Task: estimate the rSCAN result for trigonal ordered Ta0.5Nb0.5C [P-3m1, No. 164] (under an applied pressure of 16 GPa).
Answer: calculated band gap 0.00 eV

Q: What does DFT (PBEsol) give for ZrRhGa [P-6m2]?
A: The calculated band gap is 0.00 eV.

Q: What does DSH give for tetragonal Na2TlPO4 [I-42m, No. 121]?
A: The calculated band gap is 6.16 eV.

Task: estimate the DD-r²SCANH result for KNbN2 [Fd-3m].
Answer: calculated band gap 2.77 eV

Task: estimate the r²SCAN+rVV10 result for monoclinic Mn7Fe2O6 [C2/m, No. 12] (lattice fixed to that of Mn7Ga2O6).
Answer: calculated band gap 0.00 eV

Q: What does DFT-LDA give for rhombohedral Sr2Rh3Pt [R-3m, No. 166] (under an applied pressure of 2.5 GPa)?
A: The calculated band gap is 0.00 eV.

Q: What does r2SCAN meta-GGA give for trigonal sodium chromium disulfide (NaCrS2) [P-3m1, No. 164]?
A: The calculated band gap is 1.76 eV.

Q: What does MGGAC give for rhombohedral sulfur ((0001)-plane biaxial strain: +2.25%)?
A: The calculated band gap is 3.06 eV.
When unstrained S (native sulfur, Fddd) is measured, the band gap is 2.6 eV (approximate).